Computed values

La4CdNiO4 (Cmmm) | r2SCAN+rVV10 (remark: doubtful: the cell and its end members may not have kept one structure) | mixing energy relative to La2CdO2 and La2NiO2 in the I4/mmm structure: 17.27 meV atom⁻¹